DFT results

At the r²SCAN on r²SCAN+rVV10 geometries level, a C atom (in C11H20O2; bonded to H and 2 C) of reacted 2,2,6,6-tetramethyl-3,5-heptanedione (enol) (turned into C12H23O2 (with CH3 from the slab, on Si)) on a-SiO$_2$ with 2.1 OSiMe3/nm² and 2.1 OH/nm² (coverage 0.69 per nm²) (remark: one small patch, and a learned potential made the glass; the surface is metastable, as it has a lower form; other products may be lower) shows a Bader effective charge of carbon in the ground state of 0.14 e, a Bader charge on core-ionised C, counting the hole's positive charge of -1.22 e and a Bader electrons gained by the adsorbate upon core-hole creation (overestimates the charge transfer) of 0.17. According to r²SCAN on r²SCAN+rVV10 geometries, a C atom (in C3H9Si; bonded to 3 H and Si; one of 3 alike) of reacted SiMe3Cl (split into C3H9Si (on Si) and Cl (on Si)) on (2×2) adatom and rest-atom reconstruction of bare Si(111) (coverage 0.65 per nm²) (remark: the real surface's full reconstruction is left out; other products may be lower) has a Bader effective charge of carbon in the ground state of -0.74 e, a Bader charge on core-ionised C, counting the hole's positive charge of -1.43 e, a Bader electrons gained by the adsorbate upon core-hole creation (overestimates the charge transfer) of 0.48 and an initial-state ΔBE(C 1s) range across like atoms (max − min) of 0.06 eV. According to r²SCAN on r²SCAN+rVV10 geometries, a C atom (bonded to H, N and 2 C; one of 2 alike) of intact adsorbed SiH3(NiPr2) on clean Ge(100)-p(2×2) surface with asymmetric dimers (coverage 0.78 per nm²) has a Bader effective charge of carbon in the ground state of 0.39 e, a Bader charge on core-ionised C, counting the hole's positive charge of -0.73 e and a Bader electrons gained by the adsorbate upon core-hole creation (overestimates the charge transfer) of 0.16. According to r²SCAN on r²SCAN+rVV10 geometries, a C atom (in a molecule with no bond to the surface; bonded to 2 O and C) of intact adsorbed EtCOOH on NH$_2$/NH-terminated β-Si$_3$N$_4$(0001) with 6.0 NH$_2$ nm⁻² and 6.0 NH nm⁻² (coverage 0.67 per nm²) has a Bader effective charge of carbon in the ground state of 1.64 e. At the r²SCAN on r²SCAN+rVV10 geometries level, a C atom (bonded to 2 H and 2 C) of intact adsorbed Si(nPr)(OMe)3 on (2×2)-O/Ru(0001) (0.25 ML, hcp hollow) (coverage 0.57 per nm²) shows a Bader effective charge of carbon in the ground state of 0.02 e, a Bader charge on core-ionised C, counting the hole's positive charge of -1.06 e and a Bader electrons gained by the adsorbate upon core-hole creation (overestimates the charge transfer) of 0.25. At the r²SCAN on r²SCAN+rVV10 geometries level, a C atom (in C12H10Co2O6; bonded to 3 C and Co) of reacted dicobalt hexacarbonyl tert-butylacetylene (rearranged) on hydroxylated (-111) surface of monoclinic ZrO$_2$ with 4.5 bridging OH groups per nm² (coverage 0.75 per nm²) (remark: other products may be lower) shows a Bader effective charge of carbon in the ground state of -0.07 e, a Bader charge on core-ionised C, counting the hole's positive charge of -1.18 e and a Bader electrons gained by the adsorbate upon core-hole creation (overestimates the charge transfer) of 0.15. At the r²SCAN on r²SCAN+rVV10 geometries level, a C atom (in C12H10Co2O6; bonded to C, O and Co, and to Al of the surface; one of 2 alike) of reacted dicobalt hexacarbonyl tert-butylacetylene (rearranged) on clean Al(111) surface (coverage 0.91 per nm²) (remark: other products may be lower) shows a Bader effective charge of carbon in the ground state of 0.04 e, a Bader charge on core-ionised C, counting the hole's positive charge of -0.82 e and a Bader electrons gained by the adsorbate upon core-hole creation (overestimates the charge transfer) of 0.70. According to r²SCAN on r²SCAN+rVV10 geometries, a C atom (in C5H7O2; bonded to O and 2 C; one of 2 alike) of reacted acetylacetone (enol) (split into C5H7O2 (on In) and H (on O)) on hydroxylated bixbyite In2O3(111), with 3.4 bridging OH per nm² (coverage 0.56 per nm²) (remark: other products may be lower) has a Bader effective charge of carbon in the ground state of 0.80 e. At the r²SCAN on r²SCAN+rVV10 geometries level, a C atom (in C5O5W; bonded to O and W) of reacted W(CO)6 (split into C5O5W (on Cu) and CO (on Cu)) on clean Cu(100) surface (coverage 0.99 per nm²) (remark: other products may be lower) shows a Bader effective charge of carbon in the ground state of 0.91 e. According to r2SCAN meta-GGA, C trapped at a vacancy of Si in TaSi2 (P6222) (C next to 5 Si and 5 Ta) has a Bader charge on C of -1.21 e and a carbon atomic volume V from Bader partitioning of 12.4 Å^3. According to r²SCAN on r²SCAN+rVV10 geometries, a C atom (bonded to 3 H and C; one of 4 alike) of intact adsorbed Hf(NEtMe)4 on bare W(110) (coverage 0.67 per nm²) has a Bader effective charge of carbon in the ground state of 0.00 e and an initial-state ΔBE(C 1s) range across like atoms (max − min) of 0.30 eV. According to r²SCAN on r²SCAN+rVV10 geometries, a C atom (in C9H24HfN3; bonded to 3 H and N; one of 3 alike) of the adsorbed product of the step O-H* + Hf(NEtMe)4 → O-Hf(NEtMe)3* + HNEtMe on hydroxylated hexagonal La2O3(0001), with 10.0 OH per nm² (coverage 0.83 per nm²) (remark: one of several forms of this termination; the surface is metastable, as it has a lower form; the product may have lower forms) has a Bader effective charge of carbon in the ground state of 0.34 e and an initial-state ΔBE(C 1s) range across like atoms (max − min) of 0.21 eV. At the r²SCAN on r²SCAN+rVV10 geometries level, a C atom (bonded to H and C, and to Hf of the surface) of intact adsorbed C2H2 on hydroxylated monoclinic HfO2(-111), with 2.3 terminal OH and 2.3 bridging OH per nm² (coverage 0.76 per nm²) (remark: a bond of the surface opens) shows a Bader effective charge of carbon in the ground state of -0.17 e, a Bader charge on core-ionised C, counting the hole's positive charge of -1.31 e and a Bader electrons gained by the adsorbate upon core-hole creation (overestimates the charge transfer) of 0.39. According to r²SCAN on r²SCAN+rVV10 geometries, a C atom (in C3H9Si; bonded to 3 H and Si, and to Ta of the surface; one of 2 alike) of reacted SiHMe3 (split into C3H9Si (on Ta) and H (on Ta)) on bare Ta(110) (coverage 0.81 per nm²) (remark: other products may be lower) has a Bader effective charge of carbon in the ground state of -0.74 e, a Bader charge on core-ionised C, counting the hole's positive charge of -1.41 e, a Bader electrons gained by the adsorbate upon core-hole creation (overestimates the charge transfer) of 0.57 and an initial-state ΔBE(C 1s) range across like atoms (max − min) of 0.05 eV. According to r2SCAN meta-GGA, a Sc$_\text{Si}$-Si$_\text{C}$ pair in 4H-silicon carbide (4H polytype, charge +3, on the Si site with 4 C at 1.88 to 1.89 Å and the C site with 4 Si at 1.89 Å) has a mean QTAIM charge q(C) of 4 atoms 3.3 Å from the centre of the defect of -2.67 e, a Bader partial charge q on one carbon atom lying 3.5 Å from the defect center of -2.83 e, a mean QTAIM charge q(Si) of 2 atoms 3.6 Å from the centre of the defect of 2.74 e and a Bader partial charge q on one silicon atom lying 3.7 Å from the defect center of 2.72 e. At the r²SCAN on r²SCAN+rVV10 geometries level, a C atom (bonded to H and 2 C, and to Ni of the surface) of intact adsorbed CoCp2 on bare NiSi(010), in the setting Pnma, whose b is the shortest axis (coverage 0.89 per nm²) (remark: the thin slab distorts; the surface is metastable, as it has a lower form; partly dissociated, with a bond stretched by over 18%; a bond of the surface opens) shows a Bader effective charge of carbon in the ground state of -0.12 e, a Bader charge on core-ionised C, counting the hole's positive charge of -1.25 e and a Bader electrons gained by the adsorbate upon core-hole creation (overestimates the charge transfer) of 0.83. According to r²SCAN on r²SCAN+rVV10 geometries, a C atom (bonded to H, 2 C and Mo; C-C 1.45 to 1.46 Å, C-Mo 2.23 Å) of intact adsorbed Mo(C6H6)2 on clean Co(0001) surface (coverage 1.19 per nm²) (remark: partly dissociated, with a bond stretched by over 18%) has a Bader effective charge of carbon in the ground state of -0.17 e, a Bader charge on core-ionised C, counting the hole's positive charge of -1.23 e and a Bader electrons gained by the adsorbate upon core-hole creation (overestimates the charge transfer) of 0.95. At the r²SCAN on r²SCAN+rVV10 geometries level, a C atom (in C2H6AlO; bonded to 2 H, C and Al) of the adsorbed product of the step O-AlEt2* + H2O → O-AlEt(OH)* + C2H6 (earlier: AlEt3 monomer binds at O-H and loses Et as C2H6) on non-crystalline Ta$_2$O$_5$ carrying 4.7 OH per nm² of surface (coverage 0.79 per nm²) (remark: one small patch, and a learned potential made the glass; the surface is metastable, as it has a lower form; the product may have lower forms) shows a Bader effective charge of carbon in the ground state of -0.61 e, a Bader charge on core-ionised C, counting the hole's positive charge of -1.30 e and a Bader electrons gained by the adsorbate upon core-hole creation (overestimates the charge transfer) of 0.10. At the r²SCAN on r²SCAN+rVV10 geometries level, a C atom (bonded to N and 2 C; C-N 1.36 Å, C-C 1.40 to 1.41 Å) of intact adsorbed benzotriazole on bare anatase TiO2(101) (coverage 0.86 per nm²) shows a Bader effective charge of carbon in the ground state of 0.49 e, a Bader charge on core-ionised C, counting the hole's positive charge of -0.83 e and a Bader electrons gained by the adsorbate upon core-hole creation (overestimates the charge transfer) of 0.10. According to r2SCAN meta-GGA, a C$_\text{i}$ center in tetragonal Ta$_4$N$_3$ (I4/mmm) (most stable site, C next to 6 Ta) has a Bader charge on C of -1.86 e and a carbon atomic volume V from Bader partitioning of 11.0 Å^3. At the r²SCAN on r²SCAN+rVV10 geometries level, a C atom (in C9H17N2Zr; bonded to H, 2 C and Zr; one of 5 alike) of the adsorbed product of the step O-H* + ZrCp(NMe2)3 → O-Zr(C5H5)(NMe2)2* + HNMe2 on hydroxylated β-Ga$_2$O$_3$(010) surface with 5.8 terminal and 5.8 bridging OH groups per nm² (coverage 0.73 per nm²) (remark: the product may have lower forms) shows a Bader effective charge of carbon in the ground state of -0.24 e, a Bader charge on core-ionised C, counting the hole's positive charge of -1.29 e, a Bader electrons gained by the adsorbate upon core-hole creation (overestimates the charge transfer) of 0.15 and an initial-state ΔBE(C 1s) range across like atoms (max − min) of 0.09 eV. At the r²SCAN on r²SCAN+rVV10 geometries level, a C atom (bonded to 3 H and N; one of 6 alike) of intact adsorbed HfCp(NMe2)3 on bare Ir(111) (coverage 0.98 per nm²) (remark: partly dissociated, with a bond stretched by over 18%) shows a Bader effective charge of carbon in the ground state of 0.33 e and an initial-state ΔBE(C 1s) range across like atoms (max − min) of 0.34 eV. At the r2SCAN meta-GGA level, a C$_\text{O}$-Ca$_\text{Al}$ pair in sapphire (alumina) (charge +1, atom: C with 2 O at 1.51 to 1.56 Å, 2 Al at 1.92 to 1.93 Å and 1 Ca at 2.46 Å, part of the defect) shows a ground-state partial charge on carbon from Bader analysis of -0.52 e. At the r²SCAN on r²SCAN+rVV10 geometries level, a C atom (in C12H10Co2O6; bonded to O and Co, and to N of the surface; one of 2 alike) of reacted dicobalt hexacarbonyl tert-butylacetylene (rearranged) on bare AlN (10-10) substrate (coverage 0.59 per nm²) (remark: other products may be lower; less sure, as electrons probably drifted into a level that the hole pulls down) shows a Bader charge on core-ionised C, counting the hole's positive charge of 0.16 e and a Bader electrons gained by the adsorbate upon core-hole creation (overestimates the charge transfer) of 0.98.